When Ta₅VC₂N₄ (Cm, no. 8) is calculated with PBE, the density of states within about 0.4 eV of the Fermi energy is 0.236 states/eV per atom.
When Sn₄Si₄C₅Ge₃ (P3m1, no. 156) (biaxially strained by +1.2% in the (0001) plane) is calculated with LDA, the density of states within about 0.4 eV of the Fermi energy is 0.156 states/eV per atom.
When SnZnS₂ (I4/mcm, no. 140) (lattice fixed to that of SnZnSe₂) is calculated with r2SCAN, the density of states within about 0.4 eV of the Fermi energy is 0.502 states/eV per atom.
We ran optB88-vdW on W3Mo5N8 (P-6m2) and found that its density of states within about 0.4 eV of the Fermi energy is 0.398 states/eV per atom.
When Ti₅Nb₂NiSi₈ (Pm, no. 6) is calculated with PBEsol, the density of states within about 0.4 eV of the Fermi energy is 0.478 states/eV per atom.
We ran PBE+D3(BJ) on AlB₅P₆ (Amm2, no. 38) and found that its density of states within about 0.4 eV of the Fermi energy is 0.062 states/eV per atom.
When RbAu₄Al₆ (P6̄m2, no. 187) is calculated with PBEsol+D3, the density of states within about 0.4 eV of the Fermi energy is 0.294 states/eV per atom.
We ran PBEsol on TiTaNbC₃ (Pm, no. 6) (+4.5% [001]/[100] shear strain) and found that its density of states within about 0.4 eV of the Fermi energy is 0.321 states/eV per atom, its strain energy is 17.07 meV per atom and its shear stress τ is 11.19 GPa.
When MnZn₄ (Im3̄m, no. 229) is calculated with LDA (VWN) (remark: not the ground state; doubtful), the density of states within about 0.4 eV of the Fermi energy is 0.775 states/eV per atom.
We ran r2SCAN+rVV10 on Si₂GeSb₄ (P2₁/m, no. 11) and found that its density of states within about 0.4 eV of the Fermi energy is 0.325 states/eV per atom.
We ran PBE on MnFe₂CoPd₈ (Pmm2, no. 25) and found that its density of states within about 0.4 eV of the Fermi energy is 0.814 states/eV per atom, its spin polarisation near the Fermi level is -42.41 % and its maximum local spin moment is 3.829 μB.
When Ta2NbV3N6 (P-6) (+1% biaxial strain in the (0001) plane) is calculated with PBEsol (remark: doubtful: the average over energy may be far from the value at the Fermi level itself, and can even change the other way), the density of states within about 0.4 eV of the Fermi energy is 0.237 states/eV per atom.